Simulation summary

barium lithium antimonide BaLi$_4$Sb$_2$ (R$\bar{3}$m, No. 166), shear strain of +4.5% between the [0001] and [11$\bar{2}$0] directions by HSE06 hybrid DFT → calculated lowest direct band-gap energy E$_{dir}$ 1.659 eV, median energy of optical transitions 3.897 eV
C9H7N3OSe (P-1) by HSE06+D3 → calculated lowest direct band-gap energy E$_{dir}$ 3.057 eV
B$_4$BiAsSb$_2$ (Amm2, No. 38), biaxially strained by +1.6% in the (001) plane, cell otherwise fixed by B3PW91 → calculated lowest direct band-gap energy E$_{dir}$ 1.495 eV, median energy of optical transitions 5.716 eV
CdZn7S8 (P3m1) by HSE06 hybrid DFT → calculated lowest direct band-gap energy E$_{dir}$ 2.805 eV
BiOF (R$\bar{3}$m, No. 166) by r2SCAN meta-GGA → calculated lowest direct band-gap energy E$_{dir}$ 3.635 eV; vs lab value: BiOF (P4/nmm): band gap 3.6 eV (direct)
HgAg$_2$SiS$_4$ (Pmn2$_1$, No. 31), biaxially strained by -4.5% in the (001) plane, cell otherwise fixed by HSE06 hybrid DFT → calculated lowest direct band-gap energy E$_{dir}$ 1.873 eV, median energy of optical transitions 6.950 eV, strain energy per atom 40.35 meV per atom, avg. in-plane stress (+ = tension) -6.739 GPa
GeBi$_4$S$_7$ (Cm, No. 8) by GLLB-SC → calculated lowest direct band-gap energy E$_{dir}$ 1.642 eV
ScSeF (C2/m) by HSE06+D3(BJ) → calculated lowest direct band-gap energy E$_{dir}$ 2.623 eV, hole conductivity effective mass (directional harmonic mean) 0.683 m₀
ordered Cs$_2$Se$_{0.25}$S$_{0.25}$Te$_{0.5}$ (P2/m) by DFT (PBEsol) → calculated lowest direct band-gap energy E$_{dir}$ 1.829 eV
MgAt$_2$ (I$\bar{4}$2d, No. 122) by HISS → calculated lowest direct band-gap energy E$_{dir}$ 3.829 eV, hole conductivity effective mass (directional harmonic mean) 0.772 m₀, Voigt–Reuss–Hill shear modulus 3.23 GPa, polycrystalline Young's modulus (Hill) 7.93 GPa, elastic modulus C$_{11}$ 8.03 GPa, elastic modulus C$_{12}$ 0.81 GPa
Gd2S3-type Y$_2$O$_3$ by HSE06 hybrid DFT → calculated lowest direct band-gap energy E$_{dir}$ 4.332 eV; vs lab value: Y2O3 (Ia-3): band gap 5.6 eV (approximate)
calcium scandium bismuth oxide Ca$_2$ScBiO$_6$ (Fm$\bar{3}$m, No. 225) by DFT-LDA → calculated lowest direct band-gap energy E$_{dir}$ 2.580 eV